First-principles data

MACE-MPA-0 (machine-learned potential) run on MgCuO2 (space group P3m1) finished: C44 = 25.23 GPa, νH = 0.393, polycrystalline longitudinal sound velocity = 6.221 km s⁻¹, isotropic aggregate VS = 2.611 km s⁻¹, Debye temperature ΘD from the average sound velocity = 384.2 K